Calculated properties

Within r²SCAN + Kubo-Greenwood on PBEsol geometries, randomly distributed substitutional Zn on Al sites in NiAl (No. 221) (11.8 defects per 100 lattice sites, i.e. 24% of the Al sublattice, static lattice, directionally averaged) is found to have a residual electrical resistivity of 3.5 μΩ cm and a residual electrical resistivity normalized by defect concentration of 0.30 μΩ cm per % of sites.
Within HSE06 on r²SCAN+rVV10 geometries, layered hexagonal (held flat) GaN with Zn on 12.5% of the cation sites and Ge on 12.5% of the cation sites (stress-free, one quasi-random Ga36Zn6Ge6N48 cell) (remark: this method missed its lab check) is found to have a calculated E_gap (counting any defect levels) of 2.05 eV.
Within r2SCAN, w-Zn0.67Mg0.33O with 2.08% Ce and 2.08% compensating vacancies on the cation sublattice (zero stress, single Zn30Mg16CeO48 SQS, homogeneous polarization switching via the nonpolar h-BN-like phase) (remark: the same calculation in r2SCAN+rVV10 missed its lab check; probably an upper bound; real films switch at far lower fields) is found to have an intrinsic coercive field from the maximum slope of the switching path, forward of 14.5 MV/cm and a homogeneous-switching coercive field from the path's steepest slope, backward of 12.2 MV/cm.
Within r2SCAN, a magnesium–silicon defect pair (Mg_{Si}–Si_{C}) in 4H-SiC (hexagonal (h) Si site and quasicubic (k) C site, spin moment 1 μB (q = +1) and 0 μB (q = 0), metastable at q = 0) (remark: it has rearranged away from the named sites; one charge is never the lowest (negative U); such barriers missed their lab check, and real ones can be far lower) is found to have an electron capture barrier Eb (classical, CCD, initial charge state q = +1) of 1.22 eV, a nonradiative electron capture barrier in the Marcus approximation, charge state +1 before capture of 1.31 eV, a classical barrier to hole trapping by the defect in charge state 0, from configuration-coordinate curves of 0.02 eV and a ΔEb for h⁺ capture (Marcus), initial charge state 0 of 0.00 eV.
A C atom (in C4H9Si; bonded to 2 H and Si, and to Si of the surface; one of 3 alike) of reacted SiMe4 (split into C4H9Si (on Si) and 3 × H (on N)) on bare β-Si3N4(0001) (coverage 0.67 per nm²) was studied in r²SCAN ΔSCF on r²SCAN+rVV10 geometries (remark: its lab check passed, but had no case like this; the surface is metastable, as it has a lower form; other products may be lower), where its EB(C 1s) (adsorbate-free surface E_vac = 0, calibrated to one experimental line) equals 289.41 eV.
Within r2SCAN, (V_O + N) near the interface of polar-oriented Al0.25Ga0.75N with overlying SiO2 (a-SiO2, 1.0 Å from interface 1 on metal-polar Al0.25Ga0.75N(0001)) (remark: one site in one model; shallow levels aren't counted) is found to have a lowest-energy charge state with the Fermi level at the Al0.25Ga0.75N valence band edge of 2 e and a thermodynamically stable charge state at EF = E_CBM in Al0.25Ga0.75N of -1 e.
the aqueous reaction Si(NH2)2(OH)-NHSiH3 + H3PO4 + H3O⁺ (Si–N cleavage, silicon nitride cluster model) (3 extra explicit H2O, [preassociated etchant] = 1 M, associative mechanism) was studied in ωB97M-V/SMD//B3LYP-D4 (remark: this method missed its lab check; no saddle was found, so a constrained structure stands in for it), where its ΔG_TS4 relative to the sum of the isolated reactants (Si-N scission, T = 25 °C) equals -38.5 kJ/mol.
Within rev-vdW-DF2, Ir in place of one Co atom 0.9 Å below the Co/Si-terminated CoSi(100) surface (remark: this method missed its lab check on pure metals; the clean slab may be magnetic) is found to have a reaction energy for substituting Ir for Co, consuming solid Ir and forming ferromagnetic solid Co of -0.20 eV.
a slab model of the orthorhombic Pbcn HfO2 (011) surface (free-standing, 3 cation layers) (indexing cell: 4.9 × 5.7 × 5.2 Å, adsorbates: none) was studied in r²SCAN+rVV10 (remark: not checked against measurements; it may have no barrier to the lower form; only metastable), where its magnitude of the in-plane cation off-centering relative to the anions at the slab center equals 0.086 angstrom and its unsigned cation–anion polar displacement along the film normal at mid-thickness equals 0.000 angstrom.
A lithium–hydrogen defect pair (Li_{Ga}–H_{i}) in beta-Ga2O3 (Ga site with 4 O ligands, mean bond length 1.84 Å, net spin moment 1 μB when the charge is +2 and 2 μB when it is +1) was studied in DD-r²SCAN (remark: the same atoms are lower as another defect), where its ΔQ (+2/+1) equals 4.29 amu^½ Å and its max. atomic displacement, +2/+1 equals 0.63 angstrom.
Within r²SCAN with semicore states, an O atom (bonded to 2 In and 2 Zn at 1.97 to 2.31 Å) in amorphous mixed oxide of indium, gallium and zinc in the atomic proportions 4:1:1 (quenched structure 5, no defects) (remark: such values missed their lab check; a learned potential made the glass) is found to have a ¹⁷O quadrupolar coupling constant C_Q of -2.88 MHz.
Within r²SCAN+rVV10, Gd on In's site in zinc-blende InSb (F-43m) is found to have a shortest Gd–Sb separation, defect charge 0 of 2.96 angstrom and a displacement of Gd from the lattice site in charge state 0 of 0.21 angstrom.
Within r²SCAN on HSE06 geometries, a rhodium atom occupying a gallium lattice site in wurtzite GaN (No. 186) (charge -1, spin 3/2, about C3v symmetry, nucleus: N with 4 Ga at 1.95 to 1.96 Å, 3.24 Å from the atom with the most spin) is found to have a ¹⁴N nuclear quadrupole coupling constant of 0.02 MHz and a net spin within the atom's Voronoi cell of 0.015 electrons.
Within B3LYP-D4/C-PCM, the first intermediate in the aqueous cleavage of the Si-O bond of SiH(SiH3)2-OH (a cluster model of silicon) by water (3 further explicit waters, in pure water, associative path; at this point: adduct) is found to have a length of the Si–O bond to the leaving group of 1.746 angstrom.
Within r²SCAN on r²SCAN+rVV10 geometries, a surface Al atom (bonded to 3 O, and to F of the adsorbate; 0.3 Å above the adsorbate-free surface's top heavy atom; Al-O 1.68 to 1.78 Å, Al-adsorbate F 1.89 Å) beside intact adsorbed SF4 on clean α-Al2O3(0001) surface (adsorbate coverage of 0.73 per nm²) (remark: partly dissociated, with a bond stretched by over 18%; at best metastable, as a reacted form is lower) is found to have an initial-state Bader charge of Al (no core hole) of 2.48 e and a Bader charge on Al in the core-hole state, including the charge of the hole of 2.96 e.
Within r2SCAN, V_O near the orthorhombic HfO2(100)/amorphous Al2O3 interface (d = 0.1 Å from interface 2 into the orthorhombic HfO2 layer, nearest neighbours 1 Al, 2 Hf) (remark: one site in one model; a metastable level in HSE06; the same calculation in HSE06 missed its lab check) is found to have a Fermi energy, from the orthorhombic HfO2 VBM, at which charge states +2 and +1 are equally stable of 3.78 eV, a Fermi energy, from the orthorhombic HfO2 VBM, at which charge states +1 and 0 are equally stable of 3.15 eV and a Fermi energy, from the orthorhombic HfO2 VBM, at which charge states 0 and -1 are equally stable of 4.68 eV.
Within PBEsol, the band of the torsion of SH bonded to Mo (one mode per cell) at the reacting site after the step O-MoCl4* + H2S → O-MoCl3(SH)* + HCl (earlier: MoCl5 binds at O-H and loses Cl as HCl) on α-cristobalite SiO2(101) with 4.9 single silanols per nm² (1.6 nm² cell) (remark: not checked against measurements; the product may have lower forms) is found to have an IR band intensity per simulation cell (electric field along the surface normal) of 7.7 km/mol.
Within HISS, an O vacancy near the interface of Al2SiO5 on GaN(0001) (5.0 Å into the amorphous Al2SiO5 from interface 1, the Ga face, (0001), of GaN against Al2SiO5, at a site bonded to 2 Al + 1 Si) (remark: one site in one model; not converged with the cell's size; a lower structure may be missing; the same calculation in HSE06 missed its lab check) is found to have an effective Hubbard correlation energy U of the defect at charge +1 of -1.47 eV.
the reaction Rh(acac)(cod)* → Rh(cyclo[CCH2CH2CHCHCH2CH2CH])(acac)* + H* on Rh(211) precovered with 7.3 CO per nm² (1.78 nm² cell, acac: acetylacetonate, cod: 1,5-cyclooctadiene) was studied in harmonic transition-state theory on RPBE//rev-vdW-DF2 (remark: may be too fast, as any rise to the separated fragments isn't counted; the reactant is unbound in this method, so this means little), where its log10(kf/s⁻¹) at 200 °C equals 1.4, its log10(kf/s⁻¹) at 300 °C equals 3.3 and its log10(kf/s⁻¹) at 400 °C equals 4.6.
Within PBEsol, the band of the skeletal bend at Mo bonded to four O (mixed with the motion of the slab's own bonds; one mode per cell) at the reacting site after the step O-H* + O-MoO2Cl* → (O)2MoO2* + HCl (earlier: MoO2Cl2 binds at O-H and loses Cl as HCl) on OH/H-terminated Si(100)-(2×1) (one of each per dimer, all OH on the same side of the dimer row) (computational cell 1.2 nm² in area) (remark: not checked against measurements; the product may have lower forms; less sure, as it couples to atoms that were held) is found to have an IR band intensity per simulation cell (electric field along the surface normal) of 0.0 km/mol.
A manganese atom occupying a germanium lattice site in rutile GeO2 (charge 0, spin 3/2, about D2h symmetry, nucleus: Mn with 6 O at 1.88 to 1.91 Å, part of the defect and with the most spin) was studied in DD-PBE0 on HSE06 geometries (remark: not checked against measurements), where its ⁵⁵Mn quadrupole coupling constant CQ equals -13.8 MHz.
the first intermediate in the aqueous cleavage of the Si-N bond of Si(NHSiH3)2(NH2)-NHSiH3 (a cluster model of silicon nitride) by HO2⁻ (keeping its O-O bond) (3 further explicit waters, etchant at 1 mol/L, associative path; at this point: adduct) was studied in B3LYP-D4/C-PCM, where its length of the Si–N bond to the leaving group equals 1.746 angstrom, its new Si–O bond length equals 1.960 angstrom and its angle between the newly formed bond and the leaving-group bond equals 83 °.
Within LAK on r²SCAN geometries, anatase-phase TiO2 (space group I41/amd) with 6.25% of the Ti atoms replaced by Si (1.8×10²¹ cm⁻³) (periodic neutral impurities, r2SCAN lattice of the undoped host, spin-orbit coupling neglected) (remark: not checked against measurements) is found to have a calculated Eg (undoped host) of 2.740 eV.
Within ωB97M-V with measured sublimation enthalpies and rev-vdW-DF2's formation energy of the solid, the reaction of 5 Ti(C6H6)2(g) with 12 SiHCl3(g) to give Ti5Si3(s), 10 C6H6(g), 9 SiCl4(g) and 6 H2(g) (remark: this method missed its lab check) is found to have a reaction enthalpy ΔH at T = 298 K of -10.35 eV.
An O atom (bonded to 1 Ga and 3 Zn; 2.91 Å from the defect) at interstitial H (charge +1; as a hydroxyl; nearest metals Zn at 2.5 Å, Zn at 2.6 Å, Zn at 2.6 Å, Zn at 2.7 Å and Zn at 2.7 Å) in amorphous Ga-Zn oxide (Ga:Zn = 1:5) was studied in LAK on r²SCAN geometries (remark: such values missed their lab check; a learned potential made the glass; includes a lasting rearrangement of the glass), where its ¹⁷O quadrupolar coupling constant C_Q equals -3.62 MHz.
Within optB86b-vdW on r²SCAN geometries, a titanium substitutional in Au (No. 225) (remark: not checked against measurements; a moment differs between the k-meshes) is found to have a solution energy of Ti relative to bulk Ti of -1.17 eV.
Within rev-vdW-DF2 with HSE06 band edges, a gold atom occupying an aluminum lattice site in ordered Ga0.125Al0.875N (No. 8) (ordered alloy, Wyckoff position 2a, coordinated by 4 N at an average distance of 1.90 Å, chemical potentials referenced to the elemental phases) (remark: not checked against measurements) is found to have a formation energy with the Fermi level at midgap of 7.78 eV and a stable charge state q at midgap EF of -1 e.
Within PBEsol (partly with r²SCAN force constants) + T-matrix, an iron atom occupying a boron lattice site in c-BN (q = -2, 3 unpaired spins) (remark: not checked against measurements; the defect's scattering is probably a little low; a charged defect's resonance can depend on the cell's size; leaves out scattering by the defect's spin or reorientation; from a small supercell, whose images affect the defect strongly) is found to have a lowest-lying phonon scattering resonance frequency, phase-shift derived, sharp or broad of 6.4 THz.
Yttrium diffusion via vacancies in Ta2C (No. 164) (substitutional on the Ta site, paired with V_Ta) was studied in PBEsol on r²SCAN geometries (remark: the same calculation in r2SCAN missed its lab check), where its Q at fixed vacancy concentration equals 2.98 eV.
Within ωB97M-V/SMD//B3LYP-D4, the Si-Si bond oxidation intermediate of Si(SiH3)(OH)2-SiH3 (cluster model of Si) with HO2⁻ in aqueous solution (2 further explicit waters, etchant at 1 mol/L, multistep oxidation; at this point: adduct) is found to have a Wiberg bond index of the Si–Si bond to the leaving group of 0.89, a central Si atomic charge (IAO) of 1.12 e and a charge of the departing Si atom in the intrinsic atomic orbital basis of 0.28 e.
An O atom (bonded to 2 In and 2 Ga; 3.95 Å from the defect) at an O vacancy holding two H (charge +2; as one H on metal and a hydroxyl; the missing O was bonded to 2 In and 1 Ga; nearest metals In at 2.0 Å, In at 2.1 Å, Ga at 2.8 Å, Ga at 3.0 Å and Ga at 3.4 Å) in amorphous In-Ga-Zn oxide (In:Ga:Zn = 3:2:1) was studied in LAK on r²SCAN geometries (remark: such values missed their lab check; a learned potential made the glass), where its ¹⁷O quadrupolar coupling constant C_Q equals -2.06 MHz.
Within r²SCAN+rVV10 with PBEsol's Born charges and ε∞, Ruddlesden-Popper Sr5Ti4O13 with 2 Sn for Ti in 2 formula units (lowest arrangement found, stress-free, space group Aea2, the ideal Ruddlesden-Popper cell's axes a ≤ b, single domain at 0 K and fixed strain) (remark: this method missed its lab check; a very soft mode makes the permittivity uncertain along one axis; functionals disagree over twofold along one direction; functionals disagree on whether it's polar; its symmetry isn't settled) is found to have a smallest principal value of the zero-frequency dielectric tensor of 26.7, an intermediate principal static relative permittivity of 1660 and a largest eigenvalue of the static dielectric tensor of 2270.